formula  space group  system  method  substitution energy [eV]
Ba4 P2 Pd1  I-42d  Ir substituting for Pd, sublattice concentration 1/4  PET-OMat-S (machine-learned potential)  1.56
B1 Pd6 Si1 Sr2  R-3m  La substituting for Sr, sublattice concentration 1/8  PET-OMat-S (machine-learned potential)  -0.68